rev-vdW-DF2 run on atomic Si adsorbed on Co/Si-terminated CoSi2(110) (remark: this method missed its lab check) finished: ΔE_form (ref. SiH4(g) and H2(g)) = -0.22 eV
rev-vdW-DF2 run on CH3N(CH2)CH3 adsorbed on RuAl(110) exposing both Al and Ru atoms (remark: this method missed its lab check) finished: E_f [CH4(g)/NH3(g)/H2(g) reference] = 1.93 eV
r²SCAN run on Si-site C near the boundary between SiO2 and polar-face 4H-SiC, 1.3 Å into the amorphous SiO2 from interface 2, the C face, (000-1), of 4H-SiC against SiO2, at a site bonded to 4 O, Fermi level at the VBM of 4H-SiC, against graphite and Si (remark: one site in one model; involves a charge that breaks a bond of the interface's own; not checked against measurements) finished: formation energy (q = -1) = 8.46 eV
HSE run on V_Si near the Al2O3/4H-SiC(0001) interface, 5.9 Å into the 4H-SiC from interface 1, the Si face, (0001), of 4H-SiC against Al2O3, at a site bonded to 4 C, Fermi level at the VBM of 4H-SiC, against Si (remark: one site in one model; the defect moves or rebonds away from this site; not checked against measurements) finished: formation energy (q = +2) = 4.05 eV, formation energy (q = +1) = 5.42 eV, formation energy (q = 0) = 7.45 eV
HISS run on V_Si near the interface of ZrO2/SiO2 on Si(001), 7.2 Å inside the Si at interface 1, the upper (001) face against SiO2, a site bonded to 4 Si, Fermi level at Si VBM, with Si as reservoir (remark: one site in one model; the defect moves or rebonds away from this site; not checked against measurements) finished: formation energy (q = -1) = 5.49 eV
r²SCAN run on V_Si near the Si3N4/Si(001) interface, 2.5 Å past interface 1 into silicon, position bonded to 4 Si, electron chemical potential at the Si VBM, atomic chemical potential from Si (remark: one site in one model; includes a wider rearrangement of the stack; the carrier is trapped on other atoms nearby; its rebonding leaves an atom further out short of a bond; not converged with the cell's size; not checked against measurements) finished: formation energy (q = +1) = 2.84 eV, formation energy (q = -1) = 3.37 eV
HSE run on V_Si near the SiO2/Si(111) interface, 3.8 Å past interface 2 into silicon, position bonded to 4 Si, electron chemical potential at the Si VBM, atomic chemical potential from Si (remark: one site in one model; a nearby site is lower; a lower state of another sort isn't counted; includes a wider rearrangement of the stack; the defect moves or rebonds away from this site; not checked against measurements) finished: formation energy (q = 0) = 3.62 eV
rev-vdW-DF2 run on CCH2CHC on O-precovered Rh(211) (5.6 O/nm²), periodic surface cell of 1.07 square nanometres (remark: this method missed its lab check on clean surfaces; the layer rearranges into a higher form than its reference, and a lower one may exist; the search may have missed a lower arrangement of the layer) finished: ΔE_form (ref. CH4(g) and H2(g)) = 4.17 eV, adsorption energy penalty vs. the clean surface (positive = weaker binding) = 0.71 eV
rev-vdW-DF2 run on Ir(CH2CCH2) on N-precovered Ir(111) (5.8 N/nm²), periodic surface cell of 1.03 square nanometres (remark: this method missed its lab check on clean surfaces) finished: ΔE_f (vs. Ir(s), CH4(g), H2(g)) = 4.80 eV, adsorption energy penalty vs. the clean surface (positive = weaker binding) = 1.06 eV
optB88-vdW//rev-vdW-DF2 run on AlH(acac) adsorbed on Al/Cu-terminated θ-CuAl2(101), acac: acetylacetonate (remark: the same calculation in rev-vdW-DF2 missed its lab check) finished: formation energy (reference phases: Al(s), CH4(g), H2O(g), H2(g)) = 2.20 eV
r²SCAN+rVV10//rev-vdW-DF2 run on SiCl3 adsorbed on Si-terminated Mo3Si(110) precovered with 11.8 N per nm², 1.35 nm² cell (remark: the same calculation in rev-vdW-DF2 missed its lab check on clean surfaces; the surface itself rearranges; the layer rearranges into a lower form than its reference; may include a further rebuilding of the surface) finished: E_f [HCl(g)/SiH4(g)/H2(g) reference] = -3.49 eV, adsorption energy penalty vs. the clean surface (positive = weaker binding) = 0.26 eV
HISS run on interstitial hydrogen near the interface between HfSiO4 and Si(001), 0.2 Å into the amorphous HfSiO4 from interface 1, the upper (001) face of Si against HfSiO4, bonded to 1 Hf + 1 Si at charge +1, bonded to 1 Si at charge -1, Fermi level at the VBM of Si, against H2 molecules (remark: one site in one model; not checked against measurements) finished: formation energy (q = -1) = 1.76 eV